{"compound": "YMnO3", "space_group": "P6_3cm, #185", "system": "double counting: following, bands: pbesol, kelvin: 600", "method": "PBEsol+DMFT at 600 K, paramagnetic", "paramagnetic bandgap E_g calculated with DMFT [eV]": 1.4, "maximum single-axis long-lived local moment of the paramagnetic phase from DMFT [μB]": 3.91, "largest DMFT instantaneous local moment m_inst along the spin quantisation axis [μB]": 3.99, "measured": "YMnO3 (hexagonal, P63cm): optical gap = 1.28 eV (single crystal, 298 K, absorption edge)"}
{"compound": "Fe2Se3", "space_group": "C2/c, #15", "method": "r²SCAN", "total magnetic moment per atom [μB per atom]": 0.00}
{"compound": "LiTaNb2N4", "space_group": "Pnnm, #58", "method": "r²SCAN", "ΔE_f [eV atom⁻¹]": -1.38}
{"compound": "Pt2O2(SeO3)", "space_group": "P2_1/m, #11", "method": "r2SCAN+rVV10", "ΔE_f [eV atom⁻¹]": -0.62}
{"compound": "Li4ZnBeO4", "space_group": "I-42m, #121", "method": "r²SCAN", "modulus of elasticity in shear [GPa]": 79, "Young's modulus (Y) [GPa]": 195}
{"compound": "Sc2Zr3S5", "space_group": "P-6m2, #187", "system": "compare: mixture", "method": "BEEF-vdW against the same mixture relaxed again", "reaction energy for formation from competing phases with the BEEF-vdW functional [meV per atom]": 43}
{"compound": "TiTaO4", "space_group": "I41md", "method": "r2SCAN+U", "mean atomic volume [A^3/atom]": 11.4}
{"compound": "SiTe3", "space_group": "P41", "method": "r²SCAN", "ΔE_f [eV atom⁻¹]": -0.08}